DFT results

With r2SCAN+U, we obtain for Ni$_{3}$OF$_{5}$ in #38 a bulk modulus of 123 GPa.
Calculations on Al$_{8}$ZnPd$_{2}$ in #12 with DFT (r2SCAN) yield a second-order elastic constant C$_{11}$ of 198 GPa, a second-order elastic constant C$_{12}$ of 77.4 GPa, a second-order elastic constant C$_{13}$ of 67.5 GPa, a second-order elastic constant C$_{22}$ of 148 GPa, a second-order elastic constant C$_{23}$ of 74.8 GPa and a second-order elastic constant C$_{33}$ of 210 GPa.
With hybrid DFT (HSE06), we obtain for CaBiTeO6 in P-31c a theoretical energy gap of 0.4 eV.
Calculations on NbTi$_{2}$ScN$_{4}$ in #10 with DFT (r2SCAN) yield a reflectance at 450 nm of 23 %, a reflectance at 550 nm of 73 %, a reflectance at 633 nm of 83 % and a reflectance at 650 nm of 84 %.